Computed values

crystal, symmetry, functional, sizes of the largest moments within atomic spheres (U) [μB]
Na3UF7, Cm, HSE06, 1.67